Simulation summary

[DFT-HSE06] RbAgHfTe3 [P2_1/m]: net magnetic moment μ = 0.00 μB per atom